DFT results

tetragonal ordered Mg2Si0.5Ge0.5 in P4/mmm
functional: GGA-PBE
remark: doubtful: the gap is so narrow that the bands may be crossed or inverted
calculated band gap: 0.07 eV

tetragonal Pb3NiP4 (100) in I-42m, 8.9 Å thick film
functional: GGA-PBE
calculated band gap: 0.00 eV

monoclinic Al4Ti (001) in C2/m, 10.2 Å thick film
functional: GGA-PBE
calculated band gap: 0.00 eV

ceria (CeO2) in Fm-3m
functional: r²SCAN
calculated band gap: 2.11 eV
observed: band gap = 3.2 eV (approximate value)

rhombohedral AlCuPBr in R3m
functional: DFT-LDA
calculated band gap: 0.00 eV

rhombohedral Ag (10-11) in R-3m, 7.4 Å thick film
functional: r²SCAN
calculated band gap: 0.00 eV
observed: bulk Ag (phase not stated): band gap = 0 eV (a metal, no gap)

monoclinic SnGeBi4Se8 in Cm, two-dimensional crystal, layer number N = 1
functional: r2SCAN+D3(BJ)
remark: doubtful: the gap is so narrow that the bands may be crossed or inverted
calculated band gap: 0.14 eV

BiSb3Se4Te2, two-dimensional crystal
functional: GGA-PBE
calculated band gap: 0.82 eV

B2 AlNi (110) in Pm-3m, 14.2 Å thick film
functional: PW91
calculated band gap: 0.00 eV
observed: bulk AlNi (CsCl structure, Pm-3m): band gap = 0 eV (metallic, no gap)

orthorhombic Ti2N2O (110) in Cmc2_1, 5.1 Å thick film
functional: GGA-PBE
calculated band gap: 2.25 eV

hexagonal La2Be3P4 in P-6m2
functional: SCAN
calculated band gap: 0.00 eV

A-type Y2O3 (11-20) in P-3m1, 3.6 Å thick film
functional: HSE06@PBE
calculated band gap: 4.25 eV
observed: bulk Y2O3 (Ia-3): band gap = 5.6 eV (approximate value)

Pd3Pt2NiSi3 in Pm
functional: WC
calculated band gap: 0.00 eV

Sn2Si2Ge3C in Cm, (010) surface, 9.7 Å film
functional: GGA-PBE
calculated band gap: 0.00 eV

tetragonal HfO2
functional: HSEsol
calculated band gap: 6.11 eV
observed: HfO2 (amorphous): band gap = 5.7 eV (electron energy loss spectroscopy)

tetragonal RuHfSr2O6 in I4/m
functional: HSE
calculated band gap: 0.00 eV